Computed values

DFT-r2SCAN run on tetragonal BCo2NiY [P4/mmm, no. 123] finished: occupation n_4d per Y atom = 2.3, E_F-referenced center of mass of the occupied Y 4d partial DOS = -2.62 eV, occupation n_3d per Co atom = 7.8, E_F-referenced center of mass of the occupied Co 3d partial DOS = -2.06 eV, occupation n_3d per Ni atom = 8.8, E_F-referenced center of mass of the occupied Ni 3d partial DOS = -2.22 eV
DFT-r2SCAN run on orthorhombic Au3Pd [Pmmn, no. 59] finished: occupation n_4d per Pd atom = 9.5, E_F-referenced center of mass of the occupied Pd 4d partial DOS = -2.11 eV, occupation n_5d per Au atom = 9.8, E_F-referenced center of mass of the occupied Au 5d partial DOS = -4.12 eV
r²SCAN+rVV10 run on triclinic C14H10BrF3O4 [P-1, no. 2] finished: occupation n_2p per C atom = 2.6, DOS-weighted average of E − E_VBM over occupied C 2p states = -5.03 eV, occupation n_1s per H atom = 0.7, DOS-weighted average of E − E_VBM over occupied H 1s states = -5.04 eV, occupation n_2p per O atom = 4.4, DOS-weighted average of E − E_VBM over occupied O 2p states = -3.96 eV
DFT-r2SCAN run on hexagonal Ba3O9Os2Zr [P6_3/mmc, no. 194] finished: occupation n_5p per Ba atom = 5.9, E_F-referenced center of mass of the occupied Ba 5p partial DOS = -12.99 eV, occupation n_4d per Zr atom = 1.9, E_F-referenced center of mass of the occupied Zr 4d partial DOS = -5.16 eV, occupation n_5d per Os atom = 5.6, E_F-referenced center of mass of the occupied Os 5d partial DOS = -4.27 eV